Simulation summary

manganese diffusion in bulk body-centered cubic molybdenum by r²SCAN (remark: this method missed its lab check) → Em of the substitutional Mn–Mo vacancy pair 1.38 eV